Computed values

At the HSE06 hybrid DFT level, a (100)-oriented surface of dittmarite-type KH2NiPO5 (11.0 Å film) shows a distance between the film's outermost nuclei of 10.36 Å and a shortest distance between two atoms of 0.974 Å.
At the HSE06 hybrid DFT level, the (11-20) surface of Rb2NaMnH6 (space group P-3m1) (11.9 Å film) shows a distance between the film's outermost nuclei of 11.00 Å and a shortest distance between two atoms of 1.660 Å.